DFT results

Task: estimate the HSE06+D3 result for a sheet of GeSbSe (#12) (2-layer-thick film).
Answer: ionization energy 4.97 eV

Q: What does LDA give for CaP4 (010) (#14) (film 5.2 angstroms in thickness)?
A: The ionization energy is 5.22 eV.

Task: estimate the PBEsol result for ordered Mg0.25Cd0.75S0.5Se0.5 (11-20) (#160) (film 8.4 angstroms in thickness).
Answer: ionization energy 5.93 eV

Q: What does r2SCAN+D3(BJ)-ATM give for Cs2UO4 (100) (#139) (film 8.7 angstroms in thickness)?
A: The ionization energy is 3.64 eV.

Task: estimate the PBEsol+D3(BJ) result for Ba2AuN (11-20) (#160) (film 7.9 angstroms in thickness).
Answer: ionization energy 2.07 eV

Task: estimate the HISS result for Pb4SnSeTe4 (110) (#107) (film 12.7 angstroms in thickness).
Answer: ionization energy 4.72 eV

Task: estimate the r2SCAN+D3(BJ) result for the (100) surface of Zn5S4Te (I-4) (17.4 Å film).
Answer: ionization energy 5.89 eV

Q: What does r2SCAN give for InB4Sb5 (100) (#44) (film 7.5 angstroms in thickness)?
A: The ionization energy is 5.05 eV.

Q: What does r2SCAN+D3(BJ)-ATM give for tetragonal Ba2YTaO6 (100) (film 11.8 angstroms in thickness)?
A: The ionization energy is 5.79 eV.

Task: estimate the EV93 result for Ca3N2 (100) (#12) (film 12.1 angstroms in thickness).
Answer: ionization energy 2.17 eV

Q: What does r2SCAN give for FeAsO4 (100) (#31) (film 5.8 angstroms in thickness) (remark: not the ground state)?
A: The ionization energy is 7.52 eV.

Task: estimate the HSE06 result for the neutral point defect Va_Bi (next to 3 I, 2 S and 1 Te) in a sheet of Bi2STeI2 (36-atom simulation cell) (remark: doubtful).
Answer: ionization energy 6.11 eV

Task: estimate the LDA result for Ba2TlPCl2 (11-20) (#187) (film 8.9 angstroms in thickness).
Answer: ionization energy 3.15 eV

Task: estimate the r2SCAN result for K2VBr6 (001) (#12) (film 5.9 angstroms in thickness).
Answer: ionization energy 6.29 eV

Q: What does LDA give for the (11-20) surface of La2Cu2GeSn (P-6m2) (4.4 Å film)?
A: The ionization energy is 3.87 eV.

Q: What does rVV10 give for a sheet of MnAs2F12 (#2) (2-layer-thick film)?
A: The ionization energy is 8.04 eV.

Q: What does PBEsol give for Li2SrSe2 (11-20) (#164) (film 8.6 angstroms in thickness)?
A: The ionization energy is 4.81 eV.

Q: What does optB88-vdW give for GeSi5 (001) (#13) (H-passivated thin film, t = 12.3 Å) (remark: doubtful: the cells may differ in a second way, such as a distortion that only some of them made, so their differences needn't come from the stated change)?
A: The ionization energy is 5.12 eV.

Task: estimate the r2SCAN+rVV10 result for orthorhombic antiperovskite Sr3SiO (100) (film 14.1 angstroms in thickness).
Answer: ionization energy 1.91 eV

Task: estimate the HSE12 result for SrO3 (100) (#41) (film 11.7 angstroms in thickness).
Answer: ionization energy 5.52 eV

Task: estimate the HSE06 result for BaInTaO5 (110) (#15) (film 11.0 angstroms in thickness).
Answer: ionization energy 6.24 eV

Task: estimate the rev-vdW-DF2 result for a sheet of Bi4Sb2SeTe8 (#8) (layer count 1) (remark: doubtful).
Answer: ionization energy 5.47 eV

Q: What does r2SCAN give for the (100) surface of Ca2CdBi2 (Cmc21) (9.5 Å film)?
A: The ionization energy is 4.10 eV.

Task: estimate the HSE06+D3 result for a sheet of TeSe2 (#166) (3-layer-thick film).
Answer: ionization energy 5.77 eV

Q: What does r2SCAN give for K5H3F2 (010) (#12) (film 7.7 angstroms in thickness)?
A: The ionization energy is 3.60 eV.

Task: estimate the HSE06 result for Co2BiO6 (11-20) (#162) (film 4.9 angstroms in thickness).
Answer: ionization energy 7.38 eV

Q: What does PBEsol give for MgLa2O4 (110) (#64) (film 7.5 angstroms in thickness)?
A: The ionization energy is 4.64 eV.

Q: What does TASK give for a sheet of MoSSe (#59) (4-layer-thick film)?
A: The ionization energy is 5.23 eV.

Q: What does MS0 give for CuGa2AsTe2 (100) (#119) (film 4.2 angstroms in thickness)?
A: The ionization energy is 4.17 eV.

Q: What does SCAN+rVV10 give for BaTiS4 (001) (#15) (film 13.9 angstroms in thickness)?
A: The ionization energy is 5.45 eV.

Task: estimate the HSE06 result for ordered Cd0.8Hg0.2S0.8Te0.2 (100) (#44) (film 4.2 angstroms in thickness).
Answer: ionization energy 5.78 eV

Task: estimate the WC result for SrTe2 (100) (#140) (film 3.5 angstroms in thickness).
Answer: ionization energy 4.55 eV